DFT results

Q: What does LAK on r2SCAN geometries give for a Zn atom (bonded to 4 O; 3.05 Å from the defect) at interstitial H (charge +1; as a hydroxyl; nearest metals Ga at 2.4 Å, In at 2.6 Å, Ga at 2.8 Å, Ga at 2.9 Å and Zn at 3.0 Å) in glassy InGaZnO4 (remark: such values missed their lab check; a learned potential made the glass; includes a lasting rearrangement of the glass)?
A: The ⁶⁷Zn NMR quadrupolar coupling parameter C_Q is 20.5 MHz.